| Crystal | Case | Functional | Remark | Hf 4f7/2 core-level shift with respect to the substrate line [eV] |
|---|---|---|---|---|
| amino-functionalized (001) facet of monoclinic-phase HfO<sub>2</sub>, carrying 3.8 NH<sub>2</sub> bridges and 3.8 OH bridges per nm² | surface Hf atom (bonded to 5 O and N, and to O of the adsorbate; 1.2 Å below the adsorbate-free surface's top heavy atom) beside intact adsorbed H2O, areal coverage of 0.95 per square nanometer | PBEsol ΔSCF on r²SCAN+rVV10 geometries | its lab check passed, but had no case like this; the surface is metastable, as it has a lower form; at best metastable, as a reacted form is lower; less sure for a transition metal in a compound | -0.11 |